Calculated properties

[HISS] orthorhombic YHfNi2Al4 (Amm2), (010) surface, 10.1 Å thick: work function = 4.2 eV
[OFR2] tetragonal AgCuPS4 (I-4), neutral V(Ag) defect, simulation box of 35 atoms: density of states within about 0.4 eV of the Fermi level = 0.615 states/eV per atom
[PBEsol] orthorhombic Ti3PdAl2 (Cmmm): density of states within about 0.2 eV of the Fermi level = 0.885 states/eV per atom, shear modulus (Hill average) = 54.33 GPa, Young's modulus (Hill average) = 143.8 GPa, Poisson's ratio (Hill average) = 0.323, longitudinal speed of sound in a polycrystal = 6.174 km/s, transverse speed of sound in a polycrystal = 3.154 km/s
[r2SCAN] hexagonal CaIn3 (P6_3/mmc): density of states within about 0.4 eV of the Fermi level = 0.483 states/eV per atom
[HSE06] trigonal KAgRuF6 (P312), neutral Ag(i) defect, simulation box of 27 atoms (remark: doubtful): calculated widest gap near the Fermi level = 1.498 eV
[r2SCAN] tetragonal ZrTi2Nb2N5 (I4mm), (110) surface, 4.4 Å thick: density of states within about 0.2 eV of the Fermi level = 0.569 states/eV per atom
[LDA] rhombohedral ZrSHCl (R3m), neutral V(Cl) defect, simulation box of 28 atoms (remark: doubtful): calculated widest gap near the Fermi level = 0.694 eV
[LDA] triclinic Sn3Si5C6Ge2 (P1), B(C) defect (site 4 of 6), on 1 of 12 sublattice sites (remark: doubtful: it includes the strain energy of another functional's geometry): substitution energy = -0.9 eV